Simulation summary

r²SCAN+rVV10 predicts that CrCsP$_{2}$Se$_{2}$S$_{5}$ (C2) has a d$_{NN}$(P–S) of 2.02 Å, a d$_{NN}$(P–Se) of 2.18 Å, a d$_{NN}$(Cr–S) of 2.42 Å and a d$_{NN}$(Cs–S) of 3.54 Å.